DFT results

We ran HSE on monoclinic N2 O3 Sc4 (C2/m, monoclinic) and found that its average distance from Sc to its 3 nearest neighbors is 2.086 Å.